Formula & Case & Method & Remark & Result \\
\hline
α-cristobalite SiO2(101) surface with 4.9 single silanol groups per nm² & band of the antisymmetric C-H stretch of CH3 bonded to Si (4 modes per cell) at the reacting site after the step O-H* + SiMe3Cl → O-SiMe2Cl* + CH4, in-plane cell area of 1.6 nm² & PBEsol & such values missed their lab check in r2SCAN+rVV10; the product may have lower forms & intensity-weighted mean harmonic frequency 3046 cm^-1 \\
Si(100)-(2×1)-H phase with all dimers doubly occupied as H–Si–Si–H & band of the C-C stretch of CH3 bonded to C (mixed with the rock of CH3 bonded to N; rock of CH3 bonded to C; one mode per cell) at the reacting site after the step Si-H* + Hf(NEtMe)4 → Si-NEtMe* + HfH(NEtMe)3, in-plane cell area of 1.2 nm² & rev-vdW-DF2 & the product may have lower forms & harmonic frequency 892 cm^-1 \\